compound	symmetry	system	theory	remark	result
amorphous In-Ga-Zn oxide (In:Ga:Zn = 2:1:1)	-	O atom (bonded to 2 In, 1 Ga and 1 Zn; 2.74 Å from the defect) at interstitial H (charge -1; as H on metal; nearest metals In at 1.8 Å, Zn at 1.9 Å, Zn at 1.9 Å, Zn at 2.3 Å and Ga at 3.2 Å)	r2SCAN	not checked against measurements; a learned potential made the glass; usually not the lowest form at this charge; without the cell's charged background, about 0.2 eV higher per unit of positive charge; with the core hole its sign may differ	initial-state O 1s binding-energy shift (relative to its element's mean in the defect-free film) 0.13 eV; initial-state O 1s binding-energy shift (relative to the same atom without the defect) 0.22 eV
HfB2	#191	Cu dopant on a B site	r2SCAN	-	Bader charge of Cu -0.89 e; magnetic moment of Cu 0.0 μB; relaxation volume 9.2 Å³; shortest Cu-B distance 1.95 Å